First-principles data

formula, space group, case, method, remark, result, measured
monoclinic Ga₂O₃, -, complex formed by nitrogen replacing oxygen and zinc replacing gallium, PBE0, N_O–Zn_Ga(+1) is lower with its parts further apart; N_O–Zn_Ga(+1) has rearranged away from the named sites; the host may rearrange around N_O–Zn_Ga(+1), association energy for N_O•• + Zn_Ga′ → (N_O-Zn_Ga)• (energy released on pairing) 1.03 eV, -
Sc₂Se₃ (010), C2/c, "terminated by ScSe₂ over Sc₂Se₂, from the bulk band edges", DFT-HSE06, -, electron affinity (EA) 4.3 eV, -
GaN, -, complex formed by iron replacing gallium and lithium replacing gallium, DFT-r2SCAN, -, donor level (1+/0) above E_v 0.14 eV; acceptor level (0/1-) above E_v 0.41 eV; double acceptor level (1-/2-) above E_v 1.19 eV, -
Ga₂Te₅, I4/m, -, r2SCAN+rVV10 with HSE06 band edges, -, p-type pinning level above the valence band edge 0.18 eV; depth of the n-type pinning level below E_C 0.37 eV, -
ordered Cs₀.₄Rb₀.₆Br, C2/m, "cesium self-interstitial, defect formation energy minimized over growth conditions", r2SCAN+rVV10 with HSE06 band edges, -, "E_f(q = +1, E_F = E_VBM) -3.33 eV; E_f(q = 0, E_F = E_VBM) 1.66 eV", -
orthorhombic Mn2B, Fddd, "neutral B vacancy, B-rich", DFT-r2SCAN, -, defect formation enthalpy ΔH_f 1.7 eV, -
C₂₂H₁₄, P2₁, "silicon replacing carbon, 2a site at x = 0.45, y = 0.62, z = 0.85, in equilibrium with the competing phases the host would decompose into", r2SCAN+rVV10 with HSE06 band edges, -, "E_f(q = 0, E_F = E_VBM) 2.48 eV; E_f(q = -1, E_F = E_VBM) 5.37 eV", -
β-Zr (310), Im3̄m, terminated by half a layer of Zr over Zr, DFT-r2SCAN, -, E_vac − E_F 3.4 eV, "Zr (β (bcc), Im-3m): work function 4 eV (polycrystal)"
BeMgSe₂, I4̄2d, magnesium self-interstitial, r2SCAN with HSE06 band edges, further charges may be stable, no. of unpaired electrons for defect charge +2 0.00; no. of unpaired electrons for defect charge +1 1, -
ordered Cd₀.₂₅Zn₀.₇₅Se, Amm2, "antisite selenium on the zinc sublattice, 4e (0.5, 0.25, 0.25)", r2SCAN+rVV10 with HSE06 band edges, further charges may be stable, full width at half maximum of the emission band at 300 K for hole capture at charge -2 0.34 eV, -
NbCrSe₅ (100), P2₁/m, terminated by Se over Se and Se, r2SCAN+rVV10, -, local magnetic moment of the topmost Cr atoms 2.82 μB, -
zinc-blende GeSi, F-43m, "Al on Ge's site, in the growth that favours it most", r2SCAN with HSE06 band edges, -, defect formation enthalpy with the Fermi energy at midgap 0.52 eV, -
SnAu₃P₇, P2₁/m, "carbon replacing phosphorus, Wyckoff 4f, x = 0.17, y = 0.08, z = 0.83, most favourable chemical potentials for this defect", r2SCAN with HSE06 band edges, -, "E_f(q = 0, E_F = E_VBM) 1.81 eV; E_f(q = -1, E_F = E_VBM) 1.82 eV", -
MgSO4, Pnma, "(100) surface, ending in O over S and 3 O", DFT-r2SCAN, -, γ_surf 1.0 J/m^2, -
BiSnCoLa₄ (001), Cmcm, terminated by half a layer of La over La₂CoSnBi, DFT-r2SCAN, -, γ_surf 0.8 J/m^2, -
Zn₅Sr (101̄0), P6/mmm, terminated by half a layer of SrZn over Zn, DFT-r2SCAN, -, Δz of surface Sr (positive away from the slab center) -0.07 Å; Δz of surface Zn (positive away from the slab center) -0.27 Å, -
SnO, Pmn21, O vacancy, r2SCAN+rVV10 with HSE06 band edges, further charges may be stable, "zero-phonon transition energy for electron capture by the q = +1 defect 1.35 eV; reorganization energy for electron capture by the q = +1 defect 0.64 eV; ⟨ħω⟩ (e⁻ capture, initial q = +1) 20 meV; Huang–Rhys factor (lower bound) for electron capture in the +1 charge state 32.5; classical ΔE_b for nonradiative electron capture at charge +1 0.20 eV; luminescence band maximum for radiative capture of an electron by the defect with charge +1 0.71 eV", -
CdAl4As4Se, R3m, Sm on Cd's site, r2SCAN with HSE06 band edges, further charges may be stable; 4f levels left out, transition level (1+/1-) above E_v 2.05 eV; transition level (1+/1-) below E_c 0.19 eV, -
Nb₂MnS₆, C2/m, -, r2SCAN+rVV10, -, shortest Mn–S bond length 2.27 Å; shortest Nb–S bond length 2.49 Å, -
UH₁₂C₈O₆ (011), P1̄, terminated by H over C and 2 H, r2SCAN+rVV10, -, E_vac − E_F 4.5 eV, -
Sb4(P2Se6)3, P21/c, "S on Se's site, site 4e at 0.43 0.14 0.38, in the growth that favours it most", r2SCAN+rVV10 with HSE06 band edges, -, defect formation enthalpy with the Fermi energy at midgap -0.02 eV, -
Zn₃YN₃, P6₃/mmc, "zirconium replacing yttrium, Δμ from equilibrium with the host's decomposition products", r2SCAN with HSE06 band edges, -, "E_f(q = +1, E_F = E_VBM) -0.59 eV; E_f(q = 0, E_F = E_VBM) 1.25 eV", -
ZnGa2SiAs4, I-42m, "Si vacancy, in the growth that favours it most", r2SCAN with HSE06 band edges, -, "E_f(q = +2, E_F = E_VBM) 1.54 eV; E_f(q = +1, E_F = E_VBM) 2.06 eV; E_f(q = 0, E_F = E_VBM) 2.27 eV; E_f(q = -1, E_F = E_VBM) 3.66 eV; E_f(q = -2, E_F = E_VBM) 4.33 eV; E_f(q = -3, E_F = E_VBM) 5.45 eV", -
baddeleyite (ZrO₂), -, gallium replacing zirconium, DFT-HSE06, the host may rearrange around Ga_Zr(+2), net spin moment at charge +2 3 μB, -